First-principles data

Ba2YAuO6 (P4/mmm), P4/mmm order with 67% unlike pairs by LDA (remark: doubtful: it includes the strain energy of another functional's geometry) => relative energy vs. Fm-3m ordering 78.43 meV per atom
VCo2Ga (Pm-3m) by BEEF-vdW (remark: doubtful: it includes the strain energy of another functional's geometry) => relative energy vs. Fm-3m ordering 57.99 meV per atom
tetragonal Ba2ZrGeO6 (P4/mmm, tetragonal), P4/mmm-type order, 67% pairs of dissimilar atoms by MACE-MPA-0 (machine-learned potential) => relative energy vs. Fm-3m ordering 26.13 meV per atom
tetragonal MgSnF6 (P4/mmm, tetragonal), P4/mmm-type order, 67% pairs of dissimilar atoms by LDA (remark: doubtful: it includes the strain energy of another functional's geometry) => relative energy vs. Fm-3m ordering 91.11 meV per atom